At the PET-OMat-S (machine-learned potential) level, FeMnAs [P4/nmm, no. 129] ((001) biaxial strain, ε = +0.5%) shows an energy relative to the unstrained cell of 0.331 meV/atom and a mean in-plane stress, positive in tension of 0.779 GPa.